DFT results

- ILiO$_4$, 2D sheet: PBE0@PBE VBM depth below vacuum 10.21 eV
- BP, 2D sheet: LDA VBM depth below vacuum 5.41 eV
- BiSbSeTe$_2$, 2D sheet: PBE+D4 (remark: doubtful) VBM depth below vacuum 5.15 eV
- GeSb$_2$SeTe$_3$, 2D sheet, +2% uniaxial strain along the shortest lattice vector, other dimensions fixed: PBEsol (remark: doubtful) VBM depth below vacuum 5.84 eV
- In$_2$SSe, 2D sheet, in-plane strain: +2.4%, biaxial: PBEsol (remark: doubtful) VBM depth below vacuum 6.16 eV
- MoSe$_3$TeW, 2D sheet: PBEsol (remark: doubtful) VBM depth below vacuum 5.32 eV
- MoSeTe, 2D sheet: r2SCAN VBM depth below vacuum 5.22 eV
- GaSe, 2D sheet, in-plane strain: -0.8%, biaxial: PBE0@PBE VBM depth below vacuum 6.74 eV